Ti3Ru in Immm, no. 71
functional: HSEsol
mean atomic volume: 15.2 Å3/atom

Mg2Zn3SSe4 in Cm, no. 8
functional: DFT (LDA)
CBM effective mass: 0.13 m_0